First-principles data

compound & space group & system & theory & remark & result \\
\hline
Zr$_{4}$PN$_{2}$ & Cmcm, No. 63 & neutral interstitial boron atom, 28-atom supercell, referenced to the pure elements & DFT-HSE06 & doubtful: it includes the strain energy of another functional's geometry & formation energy 0.93 eV \\
ZrMn$_{6}$AlIn$_{5}$ & P-6m2, No. 187 & - & DFT-PBEsol & - & E$_{f}$ 0.05 eV/atom \\
Bi2Te3-type indium(III) telluride & R-3m, No. 166 & calcium substituting for indium, substituted fraction x = 1/14 & PET-OMat-S (machine-learned potential) & doubtful: it includes the strain energy of another functional's geometry & substitutional energy -2.20 eV \\
ordered Sr$_{0.5}$Ca$_{0.5}$Ag & P4/mmm, No. 123 & (110)-oriented surface, 5.3 Å thick film & DFT-PBEsol & - & DOS within ~0.2 eV of E$_{F}$ 0.822 states/eV per atom \\
La3Mn2Sb3O14 & R-3m & - & PBEsol+DMFT & - & maximum long-time d-shell magnetic moment in the paramagnetic phase 4.851 μ_B; largest instantaneous d-shell moment m$_{inst}$ 4.867 μ_B \\
In2AlSb3 & Pmmn & neutral F interstitial, 24-atom cell, from the pure elements & DFT-HSE06 & doubtful: it includes the strain energy of another functional's geometry & formation energy -3.12 eV \\
AgSn$_{2}$ & I4/mmm, No. 139 & lead substituting for tin, substituted fraction x = 1/18 & AM05 & doubtful: it includes the strain energy of another functional's geometry & substitutional energy 0.09 eV \\
SrPdSb & I4$_{1}$md, No. 109 & - & SevenNet-l3i5 (machine-learned potential) & - & K$_{0}$ 60 GPa \\